DFT (r2SCAN) gives SrZn(OH)4·H2O [P-1] an electron effective mass m* along a direction tilted 17° from the reciprocal axis a* of 0.46 m_0, an effective electron mass at 24° to the c direction of 0.48 m_0 and an electron effective mass at 36° from the normal to the ac plane of 0.48 m_0.